Simulation summary

With RPBE//r2SCAN+rVV10, we obtain for the etch step (*O)3SiBr + HF(g) + H2O(g) → (*O)3SiF + HBr(g) + H2O(g) (HF replacing Br, with H2O as the proton's relay) on α-cristobalite SiO2(101) with 4.9 single silanols per nm² (1.63 nm² cell) (remark: not checked against measurements) a total adsorption energy of the two co-adsorbed reactants (negative for exothermic adsorption) of -0.77 eV, a relative energy of the separated products (separated reactants = 0) of -0.65 eV, an E(adsorbed products) − E(separated reactants) of -0.72 eV and an energy required to desorb both gaseous products of 0.07 eV.
Calculations on a neutral Zn atom on Ga's site in bare GaP (001) slab with a mixed-dimer 2×4 reconstruction (2.36 nm² cell) with r2SCAN+rVV10 yield a Bader charge of the Zn atom (in the top atomic layer) of 0.35 e, a Bader charge of the Zn atom (in the second atomic layer (a fourfold site next to one cation)) of 0.56 e, a Bader charge of the Zn atom (in the second atomic layer (a fourfold site next to two cations)) of 0.38 e, a Bader charge of the Zn atom (in the second atomic layer (a threefold site next to one cation)) of 0.51 e, a Bader charge of the Zn atom (in the fourth atomic layer) of 0.70 e and a Bader charge of the Zn atom (in the sixth atomic layer) of 0.66 e.
Calculations on dissociative ionization of gas-phase Nb(SiH3)F4 by electron impact to give Nb(SiH3)F3⁺ + F + 2e⁻ with PBE0-D3(BJ)//ωB97X-D3(BJ) (remark: not checked against measurements; a ground state's spin is unsure) yield a thermochemical threshold at 0 K of 12.96 eV.
Calculations on a Ga atom (bonded to 4 O at 1.84 to 1.89 Å) in amorphous 4:2:3 indium-gallium-zinc oxide (defect-free, quenched sample 1) with HSE06 on r2SCAN geometries (remark: such values missed their lab check; a learned potential made the glass) yield a quadrupole interaction constant C_Q of the ⁷¹Ga nucleus of -18.6 MHz.
Calculations on the reaction [C5H7O2]* + Mo(PhEt)2 → [C5H7O2]Mo(PhEt)* + PhEt (Mo(PhEt)2 = bis(ethylbenzene)molybdenum) at a full inhibitor layer of acetylacetone (enol) (bound by Hacac + OH* → C5H7O2* + H2O; 3.6 per nm²), less one molecule per cell, on amorphous Al2O3 with 7.2×10¹⁴ OH/cm² (1.11 nm² cell, gas at 10 Pa) with transition-state theory on HSE06-D3(BJ)//r2SCAN+rVV10 (remark: not checked against measurements; a lower path may exist; crowded by its periodic images; from a constrained structure, not a true saddle; one patch of a glass that a learned potential made; the slab has a lower form; with estimated vibrations) yield a base-10 logarithm of the per-site net rate in s⁻¹ at 150 °C, assuming no competing reactions of -32.9, a base-10 logarithm of the per-site net rate in s⁻¹ at 250 °C, assuming no competing reactions of -27.1 and a base-10 logarithm of the per-site net rate in s⁻¹ at 350 °C, assuming no competing reactions of -23.1.
Calculations on an O atom (bonded to 1 In, 1 Ga and 1 Zn; 3.62 Å from the defect) at an O vacancy holding two H (charge 0; as two H on metals; the missing O was bonded to 2 In and 2 Zn; nearest metals Zn at 2.1 Å, In at 2.2 Å, Zn at 2.6 Å, In at 3.2 Å and Ga at 3.4 Å) in reduced-density amorphous InGaZnO4 (ρ = 5.24 g cm⁻³) with HSE06 on r2SCAN geometries (remark: such values missed their lab check; a learned potential made the glass; includes a lasting rearrangement of the glass) yield a C_Q(¹⁷O) of 5.97 MHz.
Calculations on a zero-bias MIM junction of FE Hf0.5Zr0.5O2(111) (Pca2_1) with Ru(0001) on both sides (6 cation planes thick, ordered alloy, at -1% biaxial strain, hcp Ru strained to fit the film, abrupt single-domain model, polarization counted from cubic fluorite) with LDA on r2SCAN+rVV10 geometries (remark: the same calculation in r2SCAN+rVV10 missed its lab check; includes any change in the interface's bonding) yield a ferroelectric modulation of the electron barrier height (polarisation away from minus towards the electrode) of -0.20 eV.
Calculations on the gas-phase ion-pair formation e⁻ + SiCl(OEt) → SiCl⁻ + OEt⁺ (rearranged) + e⁻ with B2GP-PLYP-D3(BJ)//ωB97X-D3(BJ) (remark: not checked against measurements) yield a thermochemical threshold at 0 K of 9.93 eV.
Calculations on an I atom (bonded to Ge of the surface) of reacted SiH2I2 (split into H2ISi (on Ge) and I (on Ge)) on clean Ge(100)-p(2×2) with buckled dimers (coverage 0.78 per nm²) with r2SCAN on r2SCAN+rVV10 geometries (remark: other products may be lower) yield an initial-state Bader charge of I (no core hole) of -0.38 e, a Bader charge of I with the core hole (hole charge included) of 0.16 e and a gain in QTAIM electron population of the adsorbate due to the core hole (exaggerates the charge transfer) of 0.39.
With scalar-relativistic r2SCAN, we obtain for a single gas-phase pair of neutral Mg and Pd atoms (lowest electronic state found) a HOMO energy at 0.2 Å of -5.45 eV, a HOMO energy at 0.25 Å of -5.28 eV, a HOMO energy at 0.3 Å of -5.14 eV, a HOMO energy at 0.35 Å of -4.98 eV, a HOMO energy at 0.4 Å of -4.69 eV and a HOMO energy at 0.45 Å of -4.62 eV.
Calculations on an In atom (neighbours O at 2.13, 2.13, 2.13, 2.15 and 2.21 Å; nearest metal In at 3.16 Å; 2.47 Å from the defect) at an O vacancy (charge +2; the missing O was bonded to 3 In; nearest metals In at 2.5 Å, In at 2.9 Å, In at 3.2 Å, In at 3.6 Å and In at 3.8 Å) in am-In2O3 with HSE06 ΔSCF on r2SCAN geometries (remark: not checked against measurements; a learned potential made the glass; includes a lasting rearrangement of the glass; without the cell's charged background, about 0.2 eV higher per unit of positive charge) yield a ΔE_B(In 3d) with respect to the pristine-film In average of 0.45 eV.
With r2SCAN-D4//ωB97X-D3(BJ), we obtain for gaseous ScBr3 (name: scandium tribromide) (remark: not checked against measurements) a vertical ionization energy of 10.06 eV, an adiabatic ionization energy of 9.91 eV, a vertical electron affinity EA_v of 1.77 eV, an AEA of 1.99 eV and a vertical detachment energy of the anion of 2.21 eV.